Formula  Symmetry  System  Functional  Remark  Result
Ta$_{2}$AuMg  P4/mmm  -  DFT-LDA  -  density of states within about 0.2 eV of the Fermi level 0.791 states/eV per atom; mean Fermi velocity 4.344 10⁵ m/s
HfPtNiZn  F$\bar{4}$3m  +1% biaxial strain in the (111) plane  WC  -  density of states within about 0.2 eV of the Fermi level 0.569 states/eV per atom; mean Fermi velocity 5.131 10⁵ m/s
CaYCuZn  F$\bar{4}$3m  -  DFT (PBEsol)  -  density of states within about 0.2 eV of the Fermi level 0.622 states/eV per atom; mean Fermi velocity 4.670 10⁵ m/s; shear modulus (Hill average) 30.32 GPa; Young's modulus (Hill average) 77.24 GPa; elastic constant C11 88.11 GPa; elastic constant C12 41.35 GPa
Ag2Te2Se  C2/m  -  r2SCAN meta-GGA  -  density of states within about 0.2 eV of the Fermi level 0.535 states/eV per atom
MgLaNi$_{2}$Si$_{2}$  P$\bar{3}$m1  -  DFT (PBEsol)  -  density of states within about 0.2 eV of the Fermi level 0.635 states/eV per atom; shear modulus (Hill average) 61.17 GPa; Young's modulus (Hill average) 154.9 GPa; elastic constant C11 212.3 GPa; elastic constant C12 68.44 GPa; elastic constant C13 64.43 GPa
MoAu  Pmmn  on the lattice of TaAu  DFT (PBEsol)  -  density of states within about 0.2 eV of the Fermi level 0.817 states/eV per atom
Fe  Fm-3m  at 5 GPa  TPSS  doubtful  density of states within about 0.2 eV of the Fermi level 1.607 states/eV per atom; mean Fermi velocity 3.778 10⁵ m/s
ZrTaPt  P4/nmm  -  MS2  -  density of states within about 0.2 eV of the Fermi level 0.690 states/eV per atom
NbSiC  P4/nmm  -  optB86b-vdW  -  density of states within about 0.2 eV of the Fermi level 0.485 states/eV per atom
Ag$_{4}$NiZn$_{3}$  P4/mmm  -  BEEF-vdW  -  density of states within about 0.2 eV of the Fermi level 0.426 states/eV per atom
YCuGa$_{2}$Al$_{4}$  P4/mmm  -  DFT-LDA  -  density of states within about 0.2 eV of the Fermi level 0.305 states/eV per atom
Sr$_{2}$Ni$_{3}$  Immm  -  HSE06 hybrid DFT  -  density of states within about 0.2 eV of the Fermi level 0.427 states/eV per atom